{"formula": "O vacancy with added NH near the interface of HfO2/SiO2 on Si(001) (model 2)", "case": "d = 0.0 Å into Si, interface 1: upper Si(001)/SiO2", "xc": "DFT-HSE06", "remark": "one site in one model; one charge is only metastable; the passivant doesn't stay bonded at the defect; this method missed its lab check", "E_t − E_v (+1/0), Si [eV]": -1.71, "E_t − E_v (0/-1), Si [eV]": 2.86, "E_t − E_v (0/-2), Si [eV]": 2.07, "E_t − E_v (-1/-2), Si [eV]": 1.28}
{"formula": "Si vacancy near the Al2O3/Si(001) interface", "case": "4.6 Å into the Si from interface 2, the lower (001) face of Si against Al2O3, at a site bonded to 4 Si", "xc": "HISS", "remark": "one site in one model; a metastable level in HSE06; a nearby site is lower; a lower state of another sort isn't counted; not converged with the cell's size; the same calculation in HSE06 missed its lab check", "E_t − E_v (0/-2), Si [eV]": 1.08}
{"formula": "O vacancy near the interfaces of ZrO2 over SiO2 on Si(001)", "case": "0.8 Å inside a-SiO2, from interface 3, the second interface of SiO2 with ZrO2, site with 1 Si + 2 Zr neighbours", "xc": "HISS", "remark": "one site in one model; a metastable level in HSE06; a nearby site is lower; a lower state of another sort isn't counted; the same calculation in HSE06 missed its lab check", "E_t − E_v (+1/0), Si [eV]": 0.64}
{"formula": "Si vacancy near the Si2N2O/Si(001) interface", "case": "Si side of interface 1, 2.3 Å in, site bound to 4 Si", "xc": "DFT-r2SCAN", "remark": "one site in one model; one charge is only metastable; a nearby site is lower; a lower state of another sort isn't counted; not converged with the cell's size; the same calculation in HSE06 missed its lab check", "E_t − E_v (-1/-2), Si [eV]": 0.95}
{"formula": "missing O atom near the interface of a SiO2 film on Si(110)", "case": "a-SiO2 side, 3.4 Å from interface 2, site with 2 Si nearest neighbors", "xc": "DFT-r2SCAN", "remark": "one site in one model; one charge is only metastable; the carrier is trapped on other atoms nearby; its rebonding leaves an atom further out short of a bond; the same calculation in HSE06 missed its lab check", "E_t − E_v (+1/0), Si [eV]": -1.03}
{"formula": "interstitial Fe atom near the interface of a Si4O5N2 layer on Si(001)", "case": "0.2 Å into the Si from interface 2, bonded to 1 N + 4 Si at charge +2, bonded to 1 N + 5 Si at charge -1", "xc": "DFT-HSE06", "remark": "one site in one model; one charge is only metastable", "E_t − E_v (+1/0), Si [eV]": 1.15, "energy from the +1/0 defect level up to the conduction band minimum of silicon [eV]": -0.03, "thermodynamic charge-state transition energy (+1/0) measured from the valence band top of amorphous Si4O5N2 [eV]": 3.36, "trap level (+1/0) below E_C of a-Si4O5N2 [eV]": 2.64}
{"formula": "interstitial O atom near the interface of a HfO2 layer on Si(001)", "case": "HfO2 on the lower Si(001) face, interface 2, 0.9 Å into the Si, bonded to 2 Si for q = 0, to 2 Si for q = -2", "xc": "HISS", "remark": "one site in one model; one charge is only metastable; its rebonding leaves an atom further out short of a bond; the same calculation in HSE06 missed its lab check", "E_t − E_v (0/-1), Si [eV]": 4.10}
{"formula": "N vacancy with 2 H atoms added near the interface between Si3N4 and Si(001)", "case": "a-Si3N4 side of interface 1, d = 3.7 Å", "xc": "TASK", "remark": "one site in one model; one charge is only metastable; the passivant doesn't stay bonded at the defect; the same calculation in HSE06 missed its lab check", "E_t − E_v (+1/0), Si [eV]": 1.30}
{"formula": "H-decorated V_O near the interface of Hf0.5Zr0.5O2/SiO2/Si(001)", "case": "0.1 Å into the amorphous SiO2 from interface 2, the first interface of SiO2 with Hf0.5Zr0.5O2", "xc": "HISS", "remark": "one site in one model; one charge is only metastable; the passivant doesn't stay bonded at the defect; its depth differs with its charge; the same calculation in HSE06 missed its lab check", "E_t − E_v (+3/+1), Si [eV]": -0.36, "E_t − E_v (+2/+1), Si [eV]": -1.54}